Calculated properties

- ordered Cd0.5Zn0.5Se0.5Te0.5 (space group Pmm2), (001) biaxial strain, ε = -2%: Stillinger-Weber (force field) (remark: without LO-TO splitting) highest-frequency Γ mode without LO–TO splitting 310 cm^-1
- ordered SnSi1.5Ge0.5C2 (space group Cm), (001) biaxial strain, ε = +3%: r²SCAN strain energy 24.99 meV per atom, mean in-plane normal stress in the tension-positive convention 8.473 GPa
- BiPb3Sb5Te12, 2D form: r2SCAN+rVV10 IP 5.35 eV
- BiAuSSe (space group R3m): GGA-PBE electronic DOS in a window of about ±0.2 eV centered on the Fermi energy 0.164 states/eV per atom, mean Fermi velocity ⟨vF⟩ 4.981 10⁵ m/s
- GaIn2P2As (space group Imm2), (001) biaxial strain, ε = -0.75%: GGA-PBE a-axis lattice constant 4.117 Å, cell parameter along the b axis 4.134 Å, unit-cell parameter c 17.84 Å, ρ 4.772 g/cm³, mean nearest-neighbor separation 2.510 Å, minimum distance from In to its nearest neighbors 2.562 Å
- Heusler Co2FeGe (space group Fm-3m): CHGNet 0.3.0 (machine-learned potential) volume 11.7 Å^3/atom
- B2 HfCo (space group Pm-3m): GGA-PBEsol (remark: not the ground state; without LO-TO splitting) highest-frequency Γ mode without LO–TO splitting 170 cm^-1
- NiIrSi2 (space group Pmn21): r²SCAN volume 13.3 Å^3/atom